DFT results

Task: estimate the r²SCAN result for SrPd₂InGa₂ [P3̄m1].
Answer: maximum ρλ over the transport axes 81.8 ×10⁻¹⁶ Ω m²

Q: What does r2SCAN+U give for CaCo₂(P₂O₇)₂ [P1]?
A: The minimum phosphorus–oxygen bond distance d_min is 1.48 Å, the minimum cobalt–oxygen bond distance d_min is 1.92 Å and the minimum calcium–oxygen bond distance d_min is 2.18 Å.

Task: estimate the r²SCAN result for La₃Cu₃Au [Imm2].
Answer: density of states at the Fermi level with spin-orbit coupling 0.74 per eV per atom

Task: estimate the r²SCAN result for SrGa₄O₇ [C2/c].
Answer: shear modulus 37.5 GPa, elastic modulus 100 GPa, negative ratio of transverse to axial strain 0.34, D_calc 4.65 g/cm3, bulk modulus of elasticity 102 GPa and universal elastic anisotropy (A_U) 0.78

Q: What does r²SCAN give for Sc₂Ni₃Si [P6₃/mmc]?
A: The Sc 3d contribution to N(E_F) in states per eV per Sc atom is 0.44, the Ni 3d contribution to N(E_F) in states per eV per Ni atom is 0.38 and the Si 3p contribution to N(E_F) in states per eV per Si atom is 0.30.

Task: estimate the r²SCAN result for Ti3Fe8Ge [R3m].
Answer: main component V_zz of the EFG tensor at Ge -0.66 ×10²¹ V/m², EFG asymmetry parameter η at the Ge site 0.00, magnitude of C_Q(Ge) 3.11 MHz and highest Ge NQR frequency 0.518 MHz

Q: What does r2SCAN+U give for K₂MnNb₆Cl₁₈ [R3̄]?
A: The electron effective mass m* is 21.00 m_e.

Task: estimate the r²SCAN result for CdZnS₂ [Cm].
Answer: effective electron mass at 20° to the c direction 0.18 m_e and m_e* perpendicular to that axis 0.19 m_e

Q: What does r2SCAN+rVV10 give for RaPoO₃ [P2₁/m]?
A: The enthalpy of formation is -1.92 eV per atom.

Q: What does r²SCAN give for Er2Co12P7 [P-6]?
A: The DOS at E_F is 0.39 per eV per atom.

Q: What does r²SCAN give for YIrPdSi₂ [I4̄m2]?
A: The main component V_zz of the EFG tensor at Y is -1.49 ×10²¹ V/m², the EFG asymmetry parameter η at the Y site is 0.00, the main component V_zz of the EFG tensor at Pd is 1.94 ×10²¹ V/m², the EFG asymmetry parameter η at the Pd site is 0.00, the magnitude of C_Q(Pd) is 30.9 MHz and the highest Pd NQR frequency is 9.28 MHz.

Q: What does HSE06 give for Na2PrSmSe4 [P2/m] (remark: 4f levels left out)?
A: The theoretical bandgap is 2.51 eV.